DFT results

compound, space group, method, result
FrSbBrF3, "P-1, triclinic", r²SCAN + SOC, valence-band spin splitting 0.00 meV; linear-in-k valence-band spin-splitting parameter 0.00 eV Å; spin-orbit-induced spin splitting in the conduction band 0.00 meV; conduction-band spin-splitting coefficient α 0.00 eV Å
C3H5NO, "P21/c, monoclinic", r²SCAN + SOC, valence-band spin splitting 0.00 meV; linear-in-k valence-band spin-splitting parameter 0.00 eV Å; spin-orbit-induced spin splitting in the conduction band 0.00 meV; conduction-band spin-splitting coefficient α 0.00 eV Å
Ba2ScPaO6, "Fm-3m, cubic", r²SCAN + SOC, valence-band spin splitting 0.00 meV; linear-in-k valence-band spin-splitting parameter 0.00 eV Å; spin-orbit-induced spin splitting in the conduction band 0.00 meV; conduction-band spin-splitting coefficient α 0.00 eV Å
UO2Cl2 (uranyl chloride), "Pnma, orthorhombic", r²SCAN + SOC, valence-band spin splitting 0.00 meV; linear-in-k valence-band spin-splitting parameter 0.00 eV Å; spin-orbit-induced spin splitting in the conduction band 0.00 meV; conduction-band spin-splitting coefficient α 0.00 eV Å
Ac5As2O10Cl, "C2/m, monoclinic", r²SCAN + SOC, valence-band spin splitting 0.00 meV; linear-in-k valence-band spin-splitting parameter 0.00 eV Å; spin-orbit-induced spin splitting in the conduction band 0.00 meV; conduction-band spin-splitting coefficient α 0.00 eV Å
delafossite copper indium oxide, "R-3m, rhombohedral", r²SCAN + SOC, valence-band spin splitting 0.00 meV; linear-in-k valence-band spin-splitting parameter 0.00 eV Å; spin-orbit-induced spin splitting in the conduction band 0.00 meV; conduction-band spin-splitting coefficient α 0.00 eV Å
Cd2ScNbO6, P21/c, r²SCAN + SOC, valence-band spin splitting 0.00 meV; linear-in-k valence-band spin-splitting parameter 0.00 eV Å; spin-orbit-induced spin splitting in the conduction band 0.00 meV; conduction-band spin-splitting coefficient α 0.00 eV Å
HgSiPH, P3m1, r²SCAN + SOC, valence-band spin splitting 0.00 meV; spin-orbit-induced spin splitting in the conduction band 0.00 meV; conduction-band spin-splitting coefficient α 0.10 eV Å
C15H12FN3O2, "P-1, triclinic", r²SCAN + SOC, valence-band spin splitting 0.00 meV; linear-in-k valence-band spin-splitting parameter 0.00 eV Å; spin-orbit-induced spin splitting in the conduction band 0.00 meV; conduction-band spin-splitting coefficient α 0.00 eV Å
Zn3In2Te6, "R3, rhombohedral", r²SCAN + SOC, valence-band spin splitting 0.00 meV; linear-in-k valence-band spin-splitting parameter 0.09 eV Å; spin-orbit-induced spin splitting in the conduction band 0.00 meV; conduction-band spin-splitting coefficient α 0.20 eV Å
CsTaN2, "I-42d, tetragonal", r²SCAN + SOC, valence-band spin splitting 0.00 meV; spin-orbit-induced spin splitting in the conduction band 3 meV
Rb4SnO3, "Cc, monoclinic", r²SCAN + SOC, valence-band spin splitting 0.00 meV; spin-orbit-induced spin splitting in the conduction band 0.00 meV
YBi2TaO7, Imma, r²SCAN + SOC, valence-band spin splitting 0.00 meV; linear-in-k valence-band spin-splitting parameter 0.00 eV Å; spin-orbit-induced spin splitting in the conduction band 0.00 meV; conduction-band spin-splitting coefficient α 0.00 eV Å
K2NaNpO5, "Immm, orthorhombic", r²SCAN + SOC, valence-band spin splitting 0.00 meV; linear-in-k valence-band spin-splitting parameter 0.00 eV Å; spin-orbit-induced spin splitting in the conduction band 0.00 meV; conduction-band spin-splitting coefficient α 0.00 eV Å
LaAg2F11, "Ibam, orthorhombic", r²SCAN + SOC, valence-band spin splitting 0.00 meV; linear-in-k valence-band spin-splitting parameter 0.00 eV Å; spin-orbit-induced spin splitting in the conduction band 0.00 meV; conduction-band spin-splitting coefficient α 0.00 eV Å
C20H20N2O6, "P-1, triclinic", r²SCAN + SOC, valence-band spin splitting 0.00 meV; linear-in-k valence-band spin-splitting parameter 0.00 eV Å; spin-orbit-induced spin splitting in the conduction band 0.00 meV; conduction-band spin-splitting coefficient α 0.00 eV Å